HSE06 gives CsO12V3Zr2 (space group P213, #198) a calculated Eg of 4.56 eV. r2SCAN+rVV10 predicts that Li2O2Zn (space group P63/mmc, #194) has a bulk modulus B0 of 111 GPa. HSE06 with spin-orbit coupling predicts that GePbS4 (space group P21/c, #14) has a calculated Eg of 2.49 eV. r2SCAN predicts that Ni2InAl (space group Fm-3m) has a crystal density of 7.98 g/cc, a formation energy with respect to competing phases of 130 meV atom⁻¹, an E_coh per atom of 4.14 eV per atom and a D(EF) of 0.41 per eV per atom. r2SCAN gives B2KO6Ta (space group Pa-3, #205) a volume of 11.7 Å³/atom. r2SCAN, with faces that PET-OMat relaxed and DFT didn't predicts that B4ReU (space group P2/m, #10) has an energy of formation for a particle size of 5 nm, from surface slabs optimised solely by an ML potential of -0.285 eV per atom. r2SCAN predicts that the (110) surface of YPd6Sn (space group Fm-3m) has an E_surf of 1.51 J m-2. r2SCAN predicts that KO6Ru2Ti (space group Cmcm, #63) (remark: the magnetic order is undecided) has a max. atomic moment of 0.29 μB, a magnetic polarization J of 0.08 T, a Fermi-level spin polarization magnitude of 100 % and an energetic preference for ferromagnetism over the lowest-lying alternative ordering of 0.0 meV per magnetic atom. r2SCAN+D4 gives LaSbTe (space group P4/nmm, #129) a crystal density of 6.89 g/cc, a formation energy with respect to competing phases of 7 meV atom⁻¹ and a D(EF) of 0.22 per eV per atom. r2SCAN gives a (001)-oriented Al2GaIr4RbSi surface (space group P4/nmm, #129) a work function of 1.90 eV. HSE06 gives ClPSSeZn4 (space group Pmmn, #59) a calculated minimum direct band gap of 1.97 eV, a calculated energy gap including spin-orbit interaction of 1.97 eV, a crystal density of 4.15 g/cc and a formation energy with respect to competing phases of 22 meV atom⁻¹. r2SCAN gives a (010)-oriented BiF3In2O3 surface (space group Pca21, #29) an E_surf of 0.23 J m-2. r2SCAN predicts that Al2CuSi3Th2 (space group P3m1, #156) has a formation energy from the elements of -0.51 eV per atom. r2SCAN predicts that a neutral Se vacancy in CaPd3Se4 (space group Pm-3n) (Se-rich) has a ΔEf of 2.37 eV. r2SCAN+rVV10 gives Al6InSb7 (space group P63, #173) a bulk modulus B0 of 56 GPa. r2SCAN predicts that CaLaO7SbSn (space group Imma, #74) has a shear modulus of 93 GPa and an E-modulus of 235 GPa.